Calculated properties

WO3 (space group No. 123), with +2% equibiaxial strain applied parallel to (001) by PBEsol => theoretical largest Eg near the Fermi energy 0.435 eV, theoretical E_gap (HOMO-LUMO) 0.435 eV [experiment: unstrained WO3 (P21/c): band gap = 2.8 eV (approximate)]
Cu2ZnSnSeS3 (space group P1) by rev-vdW-DF2 => alloy formation enthalpy from the I-4 parent compounds Cu2ZnSnS4 and Cu2ZnSnSe4 2.835 meV per atom
ordered PtGe0.5Si0.5 (space group No. 26) by revPBE => electronic DOS in a window of about ±0.2 eV centered on the Fermi energy 0.223 states/eV per atom
InVO3 (space group No. 161) by revTPSS => net magnetic moment μ 0.4 μB/atom
Hf8N5 (space group No. 115), neutral nitrogen monovacancy (site 1 of 4), hafnium-rich, 26 atoms/cell by MACE-MPA-0 (machine-learned potential) => E_form -0.1 eV
ordered Mg0.2Zn0.8O (space group No. 139) by MACE-MPA-0+D3(BJ) (machine-learned potential) => volume 10 Å³ per atom
PdSeS (space group P21/c), (010) surface, 8.6 Å film by PBEsol => conduction band minimum below the vacuum level 4.8 eV
PdNiGe2 (space group Pmn21), (100) surface, 7.1 Å film by PBEsol => E_surf 1.6 J/m^2
wurtzite BN, (11-20) surface, film thickness 11.5 Å by HSE06@PBE => conduction band minimum below the vacuum level 2.1 eV [experiment: BN (cubic, F-43m): electron affinity = -0.3 eV]
LiBaGaP2 (space group No. 119) by MACE-MPA-0 (machine-learned potential) => bulk modulus B0 45 GPa
FeB-type MnB (space group No. 62), (001) surface, film thickness 4.1 Å by PBE (remark: doubtful) => workfunction 4.7 eV
LuLaTe6, Se substituting for Te (next to 1 La and 4 Lu) in a sheet, under +2.4% of biaxial strain in its plane, 16.7% Se by PBEsol (remark: doubtful) => electronic DOS in a window of about ±0.4 eV centered on the Fermi energy 0.298 states/eV per atom
ZrTiSi2 (space group Pmn21), (100) surface, 5.5 Å film by PBEsol => workfunction 3.9 eV
TaWO4 (space group No. 65), (100) surface, film thickness 7.0 Å by PBEsol => workfunction 5.0 eV
ordered WSe1.75Te0.25 (space group No. 156), neutral tellurium self-interstitial, 36 atoms per supercell by HSE03 => theoretical largest Eg near the Fermi energy 0.713 eV, theoretical E_gap (HOMO-LUMO) 0.713 eV
In (space group No. 166), (10-11) surface, film thickness 11.5 Å by PW91 => theoretical band gap Eg 0.0 eV [experiment: bulk In (phase not stated): band gap = 0 eV (a metal, no gap)]
Au3Cu3Sn2 (space group No. 38), neutral gold-on-copper antisite (11-fold site), 32 atoms per supercell by LDA => average outward relaxation of the first-neighbor shell around the defect 0.076 Å, maximum atomic displacement in the host lattice 0.369 Å
ordered In0.5Ga0.5N (space group No. 115), neutral gallium monovacancy, vs. pure elements, 32 atoms/cell by MACE-MPA-0 (machine-learned potential) => E_form 5.9 eV
scrutinyite-type SnO2, neutral tin monovacancy, oxygen-rich, 48 atoms/cell by BLYP (remark: doubtful: it includes the strain energy of another functional's geometry) => E_form 6.1 eV
ordered W0.8Mo0.2 (space group No. 69), (010) surface, film thickness 9.0 Å by revPBE (remark: doubtful) => electronic DOS in a window of about ±0.2 eV centered on the Fermi energy 0.815 states/eV per atom
Zn4Hg5S3Te6 (space group No. 1) by r2SCAN => ΔEf -0.4 eV per atom
WSiC2 (space group No. 186), neutral silicon monovacancy, vs. pure elements, 32 atoms/cell by PBE (remark: doubtful: it includes the strain energy of another functional's geometry) => E_form 3.7 eV
Mg2SnBr6 (space group C2/m) by revPBE+D3(BJ) => orientationally averaged effective hole mass (harmonic average) 1.188 m0
ordered In0.5Al0.5P0.5Sb0.5 (space group No. 160), neutral indium monovacancy, 28 atoms per supercell by HSE06 (remark: doubtful) => net spin magnetisation per cell 3 μB
VTaC2 (space group P4/mmm) by PBE => lowest zone-center optical phonon frequency (negative if imaginary) 197.7 1/cm
W, (110) film, about 11 Å thick by RPBE => theoretical band gap Eg 0.0 eV
SiSn (space group Pmma), S substituting for Sn, 1 in 16 by PW91 => electronic DOS in a window of about ±0.4 eV centered on the Fermi energy 0.151 states/eV per atom
AlNbO4 (space group No. 65), (010) surface, film thickness 9.7 Å by PBEsol => VBM depth below vacuum 7.1 eV
GeSi7 (space group P-43m), neutral Cu interstitial, 32-atom cell, Si-rich by SevenNet-l3i5 (machine-learned potential) => E_form 1.2 eV
PdNi5Al6 (space group No. 12), (001) surface, film thickness 6.1 Å by PBEsol => average nearest-neighbor distance ⟨dNN⟩ 2.457 Å, vertical distance between the film's topmost and bottommost nuclei 4.349 Å, closest atom–atom distance 2.410 Å
RuCoNi (space group No. 156), (11-20) surface, film thickness 6.5 Å by PBE => workfunction 4.5 eV
Al2CoNi (space group P4/mmm) by PBEsol => a 2.826 Å, c-axis lattice parameter 5.761 Å, density 6.193 g/cm³, average nearest-neighbor distance ⟨dNN⟩ 2.457 Å, mean interatomic distance between aluminum and its 14 nearest neighbouring atoms 2.626 Å